[DFT-r2SCAN] tetragonal Cd3 Pb3 S2 Te4 [P4mm]: ΔH_f = -0.45 eV per atom
[DFT-PBEsol] RhCoCdAl [F-43m]: near-Fermi-level density of states (DOS, window half-width ≈ 0.2 eV) = 0.573 states/eV per atom, ⟨v_F⟩ = 3.867 10⁵ m/s, Voigt–Reuss–Hill shear modulus = 62.88 GPa, Young's modulus E in the Hill approximation = 168.8 GPa, c11 = 238.6 GPa, c12 = 148.0 GPa
[DFT-r2SCAN] BaSnCuSe3 [P21/m], +1% biaxial strain in the (010) plane: unit-cell edge length a = 8.998 Å, cell length b = 4.165 Å, c-axis lattice parameter = 9.165 Å, mass density = 5.592 g/cm^3, mean NN distance = 2.726 Å, min. Se–1NN distance = 2.430 Å
[DFT-HSE06] trigonal Ba1 F6 Na1 V1 [P312], -0.5% biaxial strain parallel to (0001): unit-cell edge length a = 5.610 Å, c-axis lattice parameter = 5.452 Å, mass density = 3.635 g/cm^3, mean NN distance = 2.059 Å, min. F–1NN distance = 1.949 Å, longest F bond length in the first coordination shell = 1.949 Å
[mBJ] SnSiO4 [P312], -3% biaxial strain in the (0001) plane: electron effective mass = 0.85 m_e
[r2SCAN+rVV10] stibnite Sb2S3: theoretical minimum direct band gap = 1.556 eV; vs observed: smallest direct gap = 1.72 eV (single crystal, direct, optical absorption)
[PET-OMat-S (machine-learned potential)] orthorhombic Al6 Ca1 Cu2 Sr1 [Amm2]: ΔH_f = -0.29 eV per atom
[HSEsol] BaCo3Cu2 [P6/mmm]: compression modulus = 80 GPa
[DFT-HSE06] Heusler MnCo2Si, +2.4% biaxial strain parallel to (001): near-Fermi-level density of states (DOS, window half-width ≈ 0.2 eV) = 0.227 states/eV per atom, spin polarization around the Fermi energy = 51.06 %, maximum site-projected spin moment = 3.476 μ_B; vs observed: unstrained MnCo2Si (Heusler, Fm-3m): ordered moment = 3.57 μB (for Mn)
[SCAN] chalcopyrite MgGeP2 (remark: doubtful): electron effective mass = 0.36 m_e
[DFT-PBEsol] VNbWRu3 [P4mm], +1.6% biaxial strain in the (001) plane: V/N = 14.6 Å³ per atom
[rev-vdW-DF2] CaSn2Cd3O6 [P4mm]: theoretical bandgap energy = 0.00 eV
[DFT-HSE06] MgLaNi2Ga2 [P-3m1]: near-Fermi-level density of states (DOS, window half-width ≈ 0.2 eV) = 0.410 states/eV per atom
[DFT-r2SCAN] Cr3Si [Fm-3m] (remark: doubtful): ΔH_f = -0.13 eV per atom; vs observed: Cr3Si (Pm-3n): formation enthalpy = -33 kcal/mol, or -0.358 eV/atom (298 K)
[SevenNet-0 (machine-learned potential)] AgGaSO [P1], P1 order with 55% unlike pairs (remark: doubtful: a label or description may not fit the structure that was computed): V/N = 17.7 Å³ per atom
[HLE16] PbMg7S6Se2 [P3m1] (remark: doubtful): hole effective mass m_h* harmonically averaged over directions = 6.673 m_e